DFT results

Task: estimate the PET-MAD, on structures that it relaxed and DFT didn't result for the triclinic In27Bi25O (001) surface in P1 (remark: on the InBi11 side of (001), O next to In, H to In and O).
Answer: activation energy for H2O* dissociation (ML potential energies and geometries) 0.20 eV and transition-state energy for H2O dissociation (MLIP energies and geometries) -0.23 eV

Task: estimate the PET-MAD, on structures that it relaxed and DFT didn't result for the orthorhombic Y2Ge5 (112) surface in Pmmn (remark: on (112), O next to Y, H to Ge and Y).
Answer: activation energy for H2O* dissociation (ML potential energies and geometries) 0.45 eV and transition-state energy for H2O dissociation (MLIP energies and geometries) -0.62 eV

Task: estimate the PET-MAD, on structures that it relaxed and DFT didn't result for the tetragonal TaVO5 (100) surface in P4/n (remark: on (100), O next to Ta, H to O and V).
Answer: activation energy for H2O* dissociation (ML potential energies and geometries) 0.27 eV and transition-state energy for H2O dissociation (MLIP energies and geometries) -0.98 eV